Calculated properties

Q: What does r²SCAN+D3(BJ)-ATM give for zinc replacing silver (ZnAg) in CsRb2Ag3Bi2 (space group R-3m, No. 166) (1 in 12) (remark: doubtful)?
A: The energy of substitution is 0.76 eV.

Q: What does PET-OMat-S+D3(BJ) (machine-learned potential) give for silver replacing copper (AgCu) in ordered CuGaS0.5Te1.5 (space group C2, No. 5) (1 in 8)?
A: The energy of substitution is 0.16 eV.

Q: What does DFT-HSE06 give for Zr substituting for In in phi-AgIn2 (space group I4/mcm) (1 in 16) (remark: doubtful: it includes the strain energy of another functional's geometry)?
A: The energy of substitution is 0.19 eV.

Q: What does r²SCAN+rVV10 give for Au substituting for Ni in NiAgCu2 (space group P4/mmm) (1 in 8)?
A: The energy of substitution is -0.24 eV.

Q: What does DFT-HSE06 give for scandium replacing hafnium (ScHf) in Ba2LaHfO6 (space group C2/m, No. 12) (1 in 4)?
A: The energy of substitution is 3.85 eV.

Task: estimate the PET-OMat-S (machine-learned potential) result for Ge substituting for Al in V6AlSn (space group Pm-3) (1 in 4).
Answer: energy of substitution -0.69 eV

Task: estimate the WC result for cesium replacing rubidium (CsRb) in RbMo3S3 (space group P6_3/m, No. 176) (1 in 4) (remark: doubtful: it includes the strain energy of another functional's geometry).
Answer: energy of substitution -0.21 eV

Task: estimate the SevenNet-l3i5 (machine-learned potential) result for lithium replacing zinc (LiZn) in B2 YZn (1 in 16).
Answer: energy of substitution 0.80 eV